Y3Ru2Au (P4/mmm), -1.5% strain applied along the [100] axis
functional: DFT-PBEsol
lowest zone-centre optic mode frequency (negative when imaginary): 57.72 cm-1

HfAl2Mn3 (P4/mmm), +5.4% [100]/[001] shear strain
functional: MACE-MPA-0 (machine-learned potential)
lowest zone-centre optic mode frequency (negative when imaginary): 105.8 cm-1

C11b Cr2Al (I4/mmm), +2% strain applied along the [100] axis
functional: DFT-HSE06
lowest zone-centre optic mode frequency (negative when imaginary): 241.4 cm-1

pyrite-type tin dioxide (Pa-3), +2.25% [110]/[001] shear strain
functional: rigid-ion Morse (force field)
lowest zone-centre optic mode frequency (negative when imaginary): 123.3 cm-1

Ta2TiSi2C5 (P3m1), (11-20) plane strained biaxially by -3%
functional: DFT-r2SCAN
lowest zone-centre optic mode frequency (negative when imaginary): 56.35 cm-1

AtCl3 (Cmc21), +1.8% shear strain between [100] and [001]
functional: PET-MAD-S 1.6+D3(BJ) (machine-learned potential)
remark: doubtful: it relaxed to a cell whose proportions differ from the given one's by over 8%
lowest zone-centre optic mode frequency (negative when imaginary): 35.01 cm-1

Cd4SSe3 (R3m), (0001) biaxial strain, ε∥ = +2%, ε⊥ = 0
functional: DFT-PBEsol
lowest zone-centre optic mode frequency (negative when imaginary): 29.55 cm-1

Ba2Cu (P-3m1)
functional: DFT-PBEsol
lowest zone-centre optic mode frequency (negative when imaginary): 55.36 cm-1
phonon-induced electrical resistivity parallel to the basal plane at 300 K: 42.74 uOhm cm
ρc (phonon-limited, 300 K): 45.10 uOhm cm
electron-phonon coupling constant λ: 0.367
average distance an electron travels between collisions at 300 K: 5.727 nm

NaZnSH (R-3m)
functional: DFT-PBEsol
lowest zone-centre optic mode frequency (negative when imaginary): 60.16 cm-1
average ε∞: 4.591
static refractive index n(0) averaged over directions: 2.143
birefringence (ne − no): -0.196

TiTaSi2 (Immm)
functional: DFT-PBEsol
lowest zone-centre optic mode frequency (negative when imaginary): 58.48 cm-1
average distance an electron travels between collisions at 300 K: 4.602 nm

MoNi (P4/nmm)
functional: DFT-r2SCAN
lowest zone-centre optic mode frequency (negative when imaginary): -36.01 cm-1

Hg3ZnS4 (I-42m)
functional: DFT-r2SCAN
lowest zone-centre optic mode frequency (negative when imaginary): 25.43 cm-1

V2W2O11 (R-3m)
functional: MACE-MPA-0+D3(BJ) (machine-learned potential)
lowest zone-centre optic mode frequency (negative when imaginary): -251.7 cm-1

CsBr2 (C2/m), same cell size and shape as FrBr2
functional: PET-MAD-S 1.6 (machine-learned potential)
lowest zone-centre optic mode frequency (negative when imaginary): 22.57 cm-1

CoNiCu4 (P4/mmm)
functional: EAM (force field)
lowest zone-centre optic mode frequency (negative when imaginary): 88.11 cm-1

KLi2PO3S (Cm)
functional: DFT-PBEsol
lowest zone-centre optic mode frequency (negative when imaginary): 83.08 cm-1
average ε∞: 3.050
static refractive index n(0) averaged over directions: 1.746

ThOsH6 (R-3m), (10-10) biaxial strain, ε∥ = +3%, ε⊥ = 0
functional: DFT-r2SCAN
lowest zone-centre optic mode frequency (negative when imaginary): 39.93 cm-1
average ε∞: 8.030
static refractive index n(0) averaged over directions: 2.834

CuPt-type InAlP2, (0001) plane strained biaxially by -3%
functional: GFN1-xTB (tight binding)
lowest zone-centre optic mode frequency (negative when imaginary): 45.89 cm-1

CaGaAlSe2S2 (P2_1)
functional: DFT-r2SCAN
lowest zone-centre optic mode frequency (negative when imaginary): 33.31 cm-1
average ε∞: 5.010
static refractive index n(0) averaged over directions: 2.238

3R-niobium disulfide, (0001) plane strained biaxially by -0.5%
functional: optB88-vdW
lowest zone-centre optic mode frequency (negative when imaginary): 208.8 cm-1

Nb2Pt (I4/mcm), (001) biaxial strain, ε∥ = +1.6%, ε⊥ = 0
functional: PET-MAD-S 1.6 (machine-learned potential)
lowest zone-centre optic mode frequency (negative when imaginary): 83.59 cm-1

SnGeO4 (Pmmm)
functional: MACE-MPA-0 (machine-learned potential)
lowest zone-centre optic mode frequency (negative when imaginary): 87.46 cm-1

Co3CdN (Pm-3m)
functional: BEEF-vdW
lowest zone-centre optic mode frequency (negative when imaginary): 142.4 cm-1

Hf2NbInC (P4/mmm)
functional: PET-OMat-S (machine-learned potential)
lowest zone-centre optic mode frequency (negative when imaginary): 106.8 cm-1

AlSi5Mo2Ru4 (I4/mmm)
functional: PET-OMAD-S (machine-learned potential)
lowest zone-centre optic mode frequency (negative when imaginary): 95.66 cm-1

MgCu2GeTe4 (I-42m), external pressure of 4 GPa
functional: PET-OMat-S (machine-learned potential)
lowest zone-centre optic mode frequency (negative when imaginary): 32.39 cm-1

SrMgPtGe2 (I-4m2)
functional: PET-MAD-S 1.6 (machine-learned potential)
lowest zone-centre optic mode frequency (negative when imaginary): 64.58 cm-1

Ag2GaBO4 (I-4), (001) plane strained biaxially by -0.75%
functional: DFT-PBEsol
lowest zone-centre optic mode frequency (negative when imaginary): 54.48 cm-1

Sc7InN8 (P4/mmm)
functional: DFT-PBEsol
lowest zone-centre optic mode frequency (negative when imaginary): 89.31 cm-1

HgHCl (P1)
functional: PET-OMAD-S+D3(BJ) (machine-learned potential)
lowest zone-centre optic mode frequency (negative when imaginary): 16.76 cm-1

Ta5NbC4 (P4/m), external pressure of 1.5 GPa
functional: DFT-PBEsol
lowest zone-centre optic mode frequency (negative when imaginary): 91.11 cm-1

Cr2Ge2STe3 (R3m)
functional: DFT-PBEsol
lowest zone-centre optic mode frequency (negative when imaginary): 18.45 cm-1